First-principles data

| compound | symmetry | case | functional | remark | result |
|---|---|---|---|---|---|
| regular network O atom close to the interface of amorphous Al$_{2}$O$_{3}$ on amorphous InGaZn$_{4}$O$_{7}$ | - | 1.0 Å into the amorphous InGaZn4O7 from interface 1, total charge +1, reaction: among the atoms of O-H, a step that breaks Zn-O and O-H and forms In-O and O-H | HSE06 + transition-state theory with a kT/h prefactor | one path at one site in one model; a more direct path may be much lower; not checked against measurements | order of magnitude, log10(k/s⁻¹), of the forward rate with zero-point vibrational energy correction at 125 °C 5.3; order of magnitude, log10(k/s⁻¹), of the forward rate with zero-point vibrational energy correction at 400 °C 8.6 |
| rutile-based superlattice of TiO$_{2}$ and SiO$_{2}$ layered parallel to the (101) plane | - | m = 2 and n = 1 cation layers, stress σ = 0, SG P21/c, parent rutile basis | PBEsol on r2SCAN+rVV10 geometries | not checked against measurements | average a-axis dynamical effective charge of oxygen -2.50 e; avg. O Born effective charge (BEC, bb component) -2.63 e; Born effective charge along c averaged over all O ions -2.99 e |
| amorphous MoO$_{3}$ with 4.1 OH/nm² (model of the native oxide on Mo) | - | HfCl4 adsorbed on a full inhibitor layer of acetic acid (bound by AcOH + OH* → C2H3O2* + H2O; 4.1 per nm²), less one molecule per cell,, slab cell with a surface area of 1.46 nm² | r2SCAN+rVV10 | not checked against measurements; a better pose may have been missed; a structure isn't fully relaxed; one patch of a glass that a learned potential made; the reference layer relaxed to a lower form | molecular adsorption energy (negative if bound) -1.09 eV |
| Ag | Fm$\bar{3}$m, No. 225 | substrate-free layer, 3.05 nm thick, parallel to the (110) plane, 21 monolayers | RPBE on rescaled r2SCAN geometries | not checked against measurements | energy per atom relative to the bulk crystal at 0 K 0.049 eV per atom; surface excess energy based on nominal area at 0 K 0.65 J/m² |
| ZrB$_{2}$(0001) | P6/mmm, No. 191 | AlB$_{2}$ structure, slab thickness 17.8 Å, relaxed in a 1×1 cell, interlayer spacing 1.78 Å at the cut, Zr and B terminations on opposite surfaces | DFT-r2SCAN | r2SCAN probably overstates the clean faces' magnetism | WF (on the side cut with Zr outermost) 3.6 eV; WF (on the side cut with B outermost) 5.9 eV |
| an isolated pair of neutral Cd and Pt atoms | - | lowest electronic state found, spin-unrestricted | scalar-relativistic r2SCAN | - | ⟨S^2⟩ at 0.4 Å separation 2.01; ⟨S^2⟩ at 0.45 Å separation 2.09; ⟨S^2⟩ at 0.5 Å separation 2.01; ⟨S^2⟩ at 0.6 Å separation 0.00; ⟨S^2⟩ at 0.7 Å separation 0.00; ⟨S^2⟩ at 0.8 Å separation 0.00 |
| Ruddlesden-Popper-type Sr$_{2}$TiO$_{4}$ | - | (001) film coherently strained to SrVO$_{3}$, space group I4/mmm | DD-PBE0 on r2SCAN+rVV10 geometries | not checked against measurements | calculated energy gap 3.9 eV |
| gas-phase transition state leading from Ru(C$_{6}$H$_{6}$) and HI to the oxidative-addition product RuH(C$_{6}$H$_{6}$)I | - | S = 1 pathway | ωB97X-D3(BJ) | - | magnitude of the imaginary vibrational frequency 563 cm⁻¹; overall charge on the first reactant's atoms by Hirshfeld (stockholder) partitioning -0.12 e; fragment spin population of reactant 1 1.81 |
| clean (100) surface of TiN | - | reaction [C4H10O3P]* + Ru(PhEt)(Et-chd) → [C4H10O3P]Ru(PhEt)* + Et-chd (Ru(PhEt)(Et-chd) = (1-ethyl-1,4-cyclohexadiene)(ethylbenzene)ruthenium) at a full inhibitor layer of butylphosphonic acid (bound by BuPO3H2 → PC4H10O3* + ½ H2; 5.6 per nm²), less one molecule per cell,, slab cell with a surface area of 1.78 nm² | rev-vdW-DF2//r2SCAN+rVV10 | not checked against measurements; from a constrained structure, not a true saddle | E$_{TS}$ − E(separated reactants) 5.56 eV |
| interstitial C at the asymmetric 31° grain boundary (-5 -3 4)/(-3 2 1) in θ-CuAl2 | - | site ranked 86 of 95 from the most stable by a learned potential, 0.91 solute atoms per nm² | RPBE | not checked against measurements | solute segregation energy with respect to its preferred site in bulk CuAl$_{2}$ (negative = favourable) 0.86 eV |
| bond-breaking step that turns adsorbed AlH(CH$_{3}$)$_{2}$Cl into adsorbed Al(CH$_{3}$)$_{2}$Cl plus hydrogen adatom on Al/Sc-terminated Al$_{3}$Sc(111) | - | - | r2SCAN+rVV10//rev-vdW-DF2 | this method puts whole depositions too far uphill | reaction energy for separately adsorbed reactants and products -0.27 eV |
| a-Al$_{2}$O$_{3}$ with a surface OH coverage of 7.2 per nm² | - | bis(ethylbenzene)molybdenum adsorbed on a full inhibitor layer of butylphosphonic acid (bound by BuPO3H2 + OH* → PC4H10O3* + H2O; 5.4 per nm²), less one molecule per cell,, slab cell with a surface area of 1.11 nm² | rev-vdW-DF2//r2SCAN+rVV10 | not checked against measurements; crowded by its periodic images; one patch of a glass that a learned potential made; the reference layer relaxed to a lower form; the slab has a lower form | molecular adsorption energy (negative if bound) -0.84 eV |
| polar o-phase (Pca21) Hf$_{0.5}$Zr$_{0.5}$O$_{2}$ (101) film with 8 layers of metal ions and vacuum on both sides | - | P ∥ c, alt. Hf/Zr planes, O swapped for 2 F on both sides, 3× per side per 37 Å² | r2SCAN+rVV10 | not checked against measurements | bond length averaged over cation layer 1 counting inward from the face toward which the polarization points 2.038 Å; bond length averaged over cation layer 2 counting inward from the face toward which the polarization points 2.143 Å; bond length averaged over cation layer 3 counting inward from the face toward which the polarization points 2.130 Å; bond length averaged over cation layer 4 counting inward from the face toward which the polarization points 2.119 Å; bond length averaged over cation layer 5 counting inward from the face toward which the polarization points 2.119 Å; bond length averaged over cation layer 6 counting inward from the face toward which the polarization points 2.147 Å |
| reaction Rh(hfac)(CO)2(g) + 1/2 H2(g) + 2 O2(g) → Rh(s) + CF3CHO(g) + CF2O(g) + 2 CO2(g) + 2 CO(g) + HF(g) | - | hfac: hexafluoroacetylacetonate | ωB97M(2) with measured sublimation enthalpies | the same calculation in ωB97M-V missed its lab check | ΔH$_{r}$ at 298 K -7.86 eV |
| bare RuAl (110) substrate | - | C atom (in C2H5Ga; bonded to 3 H and C) of reacted GaEt3 (split into C2H5Ga (on Al and Ru) and 2 × C2H5 (on Ru)), adsorbed at a surface density of 1.00 × 10¹⁴ per cm² | PBEsol ΔSCF on r2SCAN+rVV10 geometries | its lab check passed, but had no case like this; other products may be lower; the hole is probably overscreened in this small cell; a charge-transfer final state, so the main line may lie higher | binding energy E$_{b}$ of the carbon 1s level with respect to the Fermi energy after calibration to one experimental line 285.04 eV |
| amorphous form of AlF$_{3}$ | - | reaction Al(CH3)* + F* + CH4(g) → Al(CH3)2* + HF(g) at a top Al atom (originally bonded to 5 F), A = 1.39 nm² per surface cell | RPBE//r2SCAN+rVV10 | not checked against measurements; a state may be metastable; one site of one small amorphous model | ΔE$_{rxn}$ for the ligand-uptake step 3.14 eV |
| a-SiO$_{2}$ with a surface OH coverage of 4.1 per nm² | - | reaction O-H* + RuCp2 → O-Ru(C5H5)* + CpH (RuCp2 = bis(cyclopentadienyl)ruthenium), slab cell with a surface area of 1.45 nm² | r2SCAN+rVV10 | this method missed its lab check on barriers; one patch of a glass that a learned potential made; the adsorbed and transition states count from slightly different forms of the surface; the reference surface relaxed to a lower form; the slab has a lower form | activation barrier from the adsorbed state 1.62 eV |
| substitutional H on an O site in amorphous indium gallium oxide (In/Ga = 3/1) | - | E$_{F}$ at the CBM, chemical potentials referenced to ½O$_{2}$ and ½H$_{2}$ | HISS | a learned potential made the glass; not checked against measurements; some of its traps are shallow in r2SCAN, and may ionise in a larger cell | standard deviation of the defect formation energy across sites (q = -1) 0.64 eV |
| initially clean Si(100)-p(2×2) (asymmetric dimers) with 3.4 HF/nm² added | - | recoil ejection of F from the surface, F knocked outward at 0° to the surface normal, no atom higher, 1 F-Si bond to the substrate, 1.18 nm² supercell at 0 K | RPBE on r2SCAN geometries | the same calculation in r2SCAN missed its lab check on differences between elements' cohesive energies | energy to remove a neutral F atom to infinity without relaxation 5.58 eV |
| Co at the (11-21)[1-100] symmetric tilt grain boundary in hcp Ru | - | substituting for Ru, 1.19 solute atoms per nm² | DFT (LDA) | the functionals differ on the solute's moment | Co impurity moment 0.00 Bohr magnetons |
| gas-phase ligand exchange WOCl4 + Al(N(CH3)2)3 → WO(N(CH3)2)Cl3 + Al(N(CH3)2)2Cl | - | - | transition-state theory with Eckart tunneling on PW6B95-D3(BJ)//ωB97X-D3(BJ) | not checked against measurements; in ωB97M-V at 300 °C it's limited by collisions, so only an upper bound; overstated, as the saddle lies below the reactants | base-10 logarithm of the limiting high-pressure rate constant k$_{∞}$ in cm³ molecule⁻¹ s⁻¹ at 100 °C -9.7; base-10 logarithm of the limiting high-pressure rate constant k$_{∞}$ in cm³ molecule⁻¹ s⁻¹ at 200 °C -9.6; base-10 logarithm of the limiting high-pressure rate constant k$_{∞}$ in cm³ molecule⁻¹ s⁻¹ at 300 °C -9.6; base-10 logarithm of the limiting high-pressure rate constant k$_{∞}$ in cm³ molecule⁻¹ s⁻¹ at 400 °C -9.5 |
| Mo (110), bare | - | reaction Mo(PhEt)2 → C16H19Mo* + H* (by C-H scission; Mo(PhEt)2 = bis(ethylbenzene)molybdenum) at a full inhibitor layer of butanethiol (bound by BuSH → C4H9S* + ½ H2; 5.9 per nm²), less one molecule per cell,, slab cell with a surface area of 1.54 nm² | r2SCAN+rVV10 | not checked against measurements; a structure isn't fully relaxed; an unconfirmed saddle | E$_{TS}$ − E(separated reactants) 1.20 eV; transition-state energy difference between the inhibited and uninhibited surfaces (inhibited − uninhibited, each at its best site) 4.72 eV |
| amorphous multicomponent oxide with In, Ga and Zn cations in a mole ratio of 1:3:2 | - | Zn atom (bonded to 4 O; 3.90 Å from the defect) at an O vacancy (charge +2; the missing O was bonded to 1 In, 1 Ga and 2 Zn; nearest metals In at 2.4 Å, Zn at 2.5 Å, Zn at 2.8 Å, Ga at 3.0 Å and Ga at 3.3 Å) | DFT-r2SCAN | such values missed their lab check; a learned potential made the glass | electric quadrupole interaction constant C_Q(⁶⁷Zn) 22.7 MHz; EFG tensor asymmetry 0.29 |
| hydroxylated MgO(111) (13.1 bridging OH/nm²) | - | Cl atom (in Cl3Hf; bonded to Hf; accepting an H bond from O; one of 3 alike) of the adsorbed product of the step O-H* + HfCl4 → O-HfCl3* + HCl, adsorbed at a surface density of 1.09 × 10¹⁴ per cm² | HSE06 ΔSCF on r2SCAN+rVV10 geometries | not checked against measurements; the product may have lower forms | Cl 2p3/2 core-level shift (CLS) from the line of Cl bound to Hf in gas-phase HfCl$_{4}$ -4.86 eV |
| one Sn atom on free-standing monolayer 1T-ZrS2 with two S vacancies, one in each face and as close as they can be | - | - | rev-vdW-DF2 on r2SCAN+rVV10 geometries | the same calculation in r2SCAN+rVV10 missed its lab check; may not be converged; the empty opening is metastable | transition-state energy relative to the isolated atom, for passage through the sheet -2.22 eV; energy of the penetration transition state referenced to the adatom on the pristine sheet 0.45 eV |
| sphalerite-type CdTe | - | migration of the H interstitial, path: the lowest for long-range travel, charge +1 | DFT-PBEsol | not checked against measurements | lowest eigenvalue of the saddle-point elastic dipole tensor relative to the orientation-averaged ground state (positive for lattice expansion) -5.8 eV; intermediate principal value of the saddle-point elastic dipole tensor relative to the orientation-averaged ground state (positive = expansive) -1.4 eV; max. principal value of the migration dipole tensor, transition state minus orientational average of the ground state (> 0 for expansion) -1.0 eV |
| zinc-blende SiGe | F-43m | Y on Si's site, an ordered alloy, in its lowest form at each charge | DFT-HSE06 | not checked against measurements | relaxation volume of the defect with charge +1, electron chemical potential at the VBM 13.4 Å³; relaxation volume in charge state +1 with the Fermi level at the conduction band minimum 10.6 Å³; minimum dE_f/dε over defect orientations for biaxial tensile strain in the (001) plane, q = +1, E$_{F}$ at the VBM -161 meV/%; (dE_f/dε_∥)_max over orientations, (001) biaxial strain, tension positive, q = +1, E$_{F}$ = E$_{VBM}$ -57 meV/%; rate of change of the formation energy with uniaxial-stress tensile strain along [110], q = +1, Fermi energy at the valence band edge, lowest value over orientations -105 meV/%; formation energy change per unit tensile strain under [110] uniaxial stress, highest value over orientations, q = +1, E$_{F}$ at the valence band maximum -28 meV/% |
| clean C54 TiSi$_{2}$(001) surface | - | N atom (in C4H10N; bonded to 2 C, and to Si and Ti of the surface) of reacted Ta(NtBu)(NEt2)3 (split into C12H29N3Ta (on Si and Ti) and C4H10N (on Si and Ti)), adsorbed at a surface density of 0.64 × 10¹⁴ per cm² | r2SCAN on r2SCAN+rVV10 geometries | the thin slab distorts; the surface is metastable, as it has a lower form; other products may be lower | ground-state partial charge on N from Bader analysis -1.47 e; net Bader charge of the core-ionized nitrogen atom, core-hole charge included -1.31 e; extra electrons in the adsorbate's Bader volumes with the core hole relative to the ground state (overestimate of charge transfer) 0.51 |
| orthorhombic Hf$_{0.5}$Zr$_{0.5}$O$_{2}$(100) slab supported on non-crystalline SiO$_{2}$ | - | Hf atom (bonded to 6 O at 2.06 to 2.59 Å and 1 Si at 2.68 Å; 1.7 Å from the defect's centre; 1.2 Å into the orthorhombic Hf0.5Zr0.5O2 from the interface) at an O vacancy (charge -2; 0.3 Å into the orthorhombic Hf0.5Zr0.5O2 from the interface) in a stack | PBEsol ΔSCF on HSE06 geometries | atoms' shifts narrowly missed their lab check; one small model of the interface; the alloy is an ordered stand-in; the frozen core made Hf's shifts 21% too large in test molecules | core-level Hf 4f binding-energy shift (relative to the mean line inside the orthorhombic Hf0.5Zr0.5O2 without the defect) -1.35 eV; initial-state part of the Hf 4f shift (relative to the mean line inside the orthorhombic Hf0.5Zr0.5O2 without the defect) -0.79 eV; Hf 4f core-level shift due to final-state effects, taking as reference the mean line inside the defect-free orthorhombic Hf$_{0.5}$Zr$_{0.5}$O$_{2}$ film -0.56 eV |
| wurtzite AlN | P63mc | vacancy of N next to interstitial H, charge +1, spin 1/2, about C1 symmetry, nucleus: Al with 1 H at 1.79 Å and 3 N at 1.84 to 1.85 Å, 3.43 Å from the atom with the most spin | DD-PBE0 on HSE06 geometries | this charge is never the stable one | ²⁷Al nuclear quadrupole coupling constant (NQCC) 19.5 MHz; spin-up minus spin-down electron count in the atom's Voronoi cell 0.017 electrons |
| vacancy of Zr in free-standing monolayer ZrNCl (β) | - | - | rev-vdW-DF2 | not checked against measurements | ΔH$_{f}$ for q = 0 with hcp Zr as the reservoir 10.00 eV |
| bilayer of α-In2Se3-type Ga2Se3 (fourfold side up) on α-In2Se3-type Ga2Se3 (fourfold side down) in AbBcA AbCcA stacking | - | bottom-up stacking notation, uppercase anions | rev-vdW-DF2 | not checked against measurements; sensitive to the choice of valence shells | energy relative to AbBcA BcAaB stacking 91.93 meV per unit cell; interlayer distance between facing atomic planes 3.830 Å |